First-principles data

HfTi4C5 (R-3m) was studied in vdW-DF3-opt2, where its mean density of states in a window of roughly ±0.2 eV centred on EF equals 0.150 states/eV per atom.